PET-OMat-S (machine-learned potential) gives Sc2GeO5 (C2/c) (-2% uniaxial strain along [010]) a strain energy of 2.821 meV/atom and a uniaxial stress (+ tensile, − compressive) of -3.451 GPa.
MEAM (force field) predicts that MnFe2Co2 (Fmm2) (+1.12% shear strain between [010] and [001]) has a strain energy of 0.097 meV/atom and a shear stress σ_s of 0.240 GPa.
HSE12s+SOC gives Sr2Ag2PSb (P-6m2) (+4.5% biaxial strain in the (10-10) plane, other dimensions held) a strain energy of 32.74 meV/atom and a half-trace of the in-plane stress tensor (compression negative) of 3.980 GPa.
DFT (LDA) gives face-centered cubic Au (+2.4% strain applied along the [110] axis) (remark: doubtful: the k-mesh, or the interpolation on it, may be too coarse) a strain energy of -0.480 meV/atom and a uniaxial stress (+ tensile, − compressive) of 0.384 GPa.
DFT-PBEsol predicts that AuNaCaGeS4 (C2) ((010) plane strained biaxially by -4.5%, remaining dimensions unchanged) (remark: doubtful: two programs disagree under PBEsol) has a strain energy of 33.32 meV/atom.
MEAM (force field) predicts that Al3Pd7 (C2/m) (-1.6% (010) biaxial strain) has a strain energy of 4.757 meV/atom and a half-trace of the in-plane stress tensor (compression negative) of -3.605 GPa.
PET-MAD-S 1.6+D3(BJ) (machine-learned potential) gives ZnMgSSe (Pm) (+0.8% (001) biaxial strain) a strain energy of 1.009 meV/atom and a half-trace of the in-plane stress tensor (compression negative) of 0.897 GPa.
PET-OMat-S (machine-learned potential) predicts that A15 CoV3 (-2% (110) biaxial strain) has a strain energy of 11.29 meV/atom and a half-trace of the in-plane stress tensor (compression negative) of -7.479 GPa.
DFT-PBEsol predicts that A15 Zr3Au (Pm-3n) (+1.5% biaxial strain in the (111) plane) (remark: doubtful) has a strain energy of 4.641 meV/atom.
DFT-PBEsol gives MnTeS2 (R-3m) (-1% (0001) biaxial strain) a strain energy of 1.972 meV/atom and a half-trace of the in-plane stress tensor (compression negative) of -1.654 GPa.
DFT-PBEsol gives AlIn4P2Sb3 (C2) (under +1.8% shear between [001] and [010]) a strain energy of 1.021 meV/atom and a shear stress σ_s of 0.627 GPa.
PET-OMat-S (machine-learned potential) predicts that B4P3As (P3m1) (+2.4% shear strain between [11-20] and [1-100]) has a strain energy of 3.215 meV/atom and a shear stress σ_s of 3.508 GPa.
MACE-MPA-0 (machine-learned potential) gives ZnAl2O4 spinel (Fd-3m) (+3% shear strain between [001] and [110]) a strain energy of 3.625 meV/atom and a shear stress σ_s of 3.968 GPa.
DFT (LDA) predicts that InGaMgO4 (R3m) (+1.6% biaxial strain in the (0001) plane, other dimensions held) has a strain energy of 6.681 meV/atom and a half-trace of the in-plane stress tensor (compression negative) of 5.997 GPa.
MACE-MPA-0+D3(BJ) (machine-learned potential) gives ZrSe2O6 (P-3m1) (+3% biaxial strain in the (0001) plane) a strain energy of 14.95 meV/atom and a half-trace of the in-plane stress tensor (compression negative) of 4.906 GPa.
CHGNet 0.3.0 (machine-learned potential) predicts that Co4CuAl5 (R-3m) (+3% biaxial strain in the (0001) plane) has a strain energy of 16.59 meV/atom and a half-trace of the in-plane stress tensor (compression negative) of 7.460 GPa.
PET-OMat-S (machine-learned potential) predicts that Al2GaCo (Cmcm) (-1% (010) biaxial strain) has a strain energy of 1.468 meV/atom and a half-trace of the in-plane stress tensor (compression negative) of -1.689 GPa.
PET-MAD-S 1.6+D3(BJ) (machine-learned potential) gives HfS3 (Cmcm) ((010) plane strained biaxially by +2%, remaining dimensions unchanged) a strain energy of 6.933 meV/atom and a half-trace of the in-plane stress tensor (compression negative) of 2.599 GPa.
SevenNet-l3i5 (machine-learned potential) gives Al2Au5Ca2 (P4/mmm) (+0.5% (100) biaxial strain) a strain energy of 0.158 meV/atom and a half-trace of the in-plane stress tensor (compression negative) of 0.236 GPa.
MACE-MPA-0 (machine-learned potential) gives inverse Heusler CoFe2Ge (+2% (110) biaxial strain) a strain energy of 10.15 meV/atom and a half-trace of the in-plane stress tensor (compression negative) of 6.555 GPa.
DFT (r2SCAN) predicts that In4AlGa5As8Bi2 (C2) (under +0.75% shear between [010] and [100]) has a strain energy of 0.191 meV/atom and a shear stress σ_s of 0.308 GPa.
DFT (r2SCAN) predicts that Cu2Sb-type MnAlGe (P4/nmm) (+1% uniaxial strain along [100], other dimensions held) (remark: doubtful) has a strain energy of 0.705 meV/atom and a uniaxial stress (+ tensile, − compressive) of 1.615 GPa.
DFT-PBEsol predicts that KRbCl2F12 (R-3) ((11-20) plane strained biaxially by +2%, remaining dimensions unchanged) has a strain energy of -0.105 meV/atom and a half-trace of the in-plane stress tensor (compression negative) of 0.705 GPa.
PET-OMat-S (machine-learned potential) gives L10 PtNi (P4/mmm) (under +3% shear between [001] and [100]) a strain energy of 4.171 meV/atom and a shear stress σ_s of 3.353 GPa.